r²SCAN gives HfPtCuGa in F-43m a mean Bader charge (Hf) of 1.73 e, a mean Bader charge (Pt) of -1.69 e, a mean Bader charge (Cu) of -0.29 e and a mean Bader charge (Ga) of 0.24 e. r²SCAN gives orthorhombic CoNi5 in Cmmm, orthorhombic a volume of 10.6 Å³ per atom.